DFT results

Crystal	Symmetry	Case	Theory	Remark	Result
amorphous hydrogenated silicon-rich nitride (SiN:H) with 13 atomic percent hydrogen (simulation cell Si52N56H16)	-	reaction Si-N + H2O → Si-OH + H-N of one molecule with one Si-N bond, one 1.78 Å Si–N linkage selected for low TS energy, attack at the Si center bearing 3 N and 1 Si, leaving N bridging 3 Si at 103° and 113° to the linkage	rev-vdW-DF2 on r²SCAN+rVV10 geometries	not checked against measurements; the glass is a bond-switching model	initial-state energy (molecule next to the bond) referenced to the free gas and the bare glass -0.54 eV
SiHCl3 adsorbed on Si/Ti-terminated C54-TiSi2(131) (axes a < b < c)	-	-	rev-vdW-DF2	-	ΔZPE_ads 0 eV; net Bader charge of the adsorbate -0.12 e; adsorption-induced work function shift Δφ for a surface area of 1.11 nm² per adsorbate -0.40 eV; largest harmonic frequency of the adsorbed species 2130 cm^-1
monoclinic HfO2	P21/c	N on O's site next to Si on Hf's site, charge 0, spin 1/2, on the O site with 4 Hf at a mean 2.20 Å, about C1 symmetry, nucleus: N with 1 Si at 1.77 Å and 3 Hf at 2.38 to 2.78 Å, part of the defect and with the most spin	HSE06	this charge is never the stable one	¹⁴N A-tensor eigenvalue of smallest magnitude -9.49 MHz; ¹⁴N A-tensor eigenvalue of intermediate magnitude -10.6 MHz; A(¹⁴N) principal value (largest in magnitude) 96.7 MHz; part of the ¹⁴N hyperfine constant a_iso due to core-electron spin polarization -36.2 MHz
the gas-phase dissociative electron attachment e⁻ + IrOBr → IrO⁻ + Br	-	-	CCSD(T)//ωB97X-D3(BJ)	not checked against measurements; some of this molecule's thresholds have a large triples correction; spin-contaminated	reaction threshold energy from thermochemistry at 0 K 1.51 eV